First-principles data

1. anatase hafnium(IV) oxide [I41/amd, tetragonal]: DFT-LDA computed direct gap Eg,dir 4.579 eV [experiment: HfO2 (phase not stated): smallest direct gap = 5.9 eV]